DFT results

ωB97M-V//ωB97X-D3(BJ) predicts that gaseous MoCl4(NMe2) (name: tetrachloro(dimethylamido)molybdenum) (remark: the ion is at best metastable) has an E(cation//cation) − E(cation//neutral) of -0.28 eV. ωB97M-V//ωB97X-D3(BJ) gives gaseous BPhCl2 (name: dichloro(phenyl)borane) an E(cation//cation) − E(cation//neutral) of -0.18 eV and a ΔE_relax (anion, neutral geometry → anion geometry) of -0.16 eV. ωB97M-V//ωB97X-D3(BJ) predicts that gaseous BMe3(PMe3) (name: trimethyl(trimethylphosphine)boron) has an E(cation//cation) − E(cation//neutral) of -0.78 eV. ωB97M-V//ωB97X-D3(BJ) predicts that gaseous AlMe2(iPr-amd) (name: (N,N'-diisopropylacetamidinato)dimethylaluminium) has an E(cation//cation) − E(cation//neutral) of -0.28 eV. ωB97M-V//ωB97X-D3(BJ) gives gaseous Ti(OtBu)4 (name: tetrakis(tert-butoxo)titanium) an E(cation//cation) − E(cation//neutral) of -0.67 eV.